Computed values

HSE06//r²SCAN+rVV10 run on Si(100)-(2×1), with one H on each dimer atom, after replacing 0.8 H per nm² by Cl, removal of one surface atom as SiCl(g), 1.18 nm² cell (remark: not checked against measurements; an upper bound) finished: energy of removal at the most favourable site found, using surface ligands where any are needed = 6.18 eV
rev-vdW-DF2//r²SCAN+rVV10 run on O-covered Cu(111) at a coverage of 18.2 O atoms/nm², starting from the clean surface, removal of one surface atom as CuO(g), simulation cell with a 0.66 nm² cross-section parallel to the surface (remark: not checked against measurements; a rebuilt layer, which a real surface needn't reach; an upper bound; its electronic state is in doubt; r2SCAN+rVV10's magnetism here may be an artefact) finished: energy of removal at the most favourable site found, using surface ligands where any are needed = 5.29 eV